crystal; system; method; remark; ΔE_ads (negative for stable adsorption) [eV]; change in E_ads with respect to the pristine surface (positive = less strongly bound) [eV]
CH3OH adsorbed on Ir(211) precovered with 9.1 CO per nm²; 1.09 nm² cell; r2SCAN+rVV10//rev-vdW-DF2; the same calculation in rev-vdW-DF2 missed its lab check on clean surfaces; -0.86; 0.25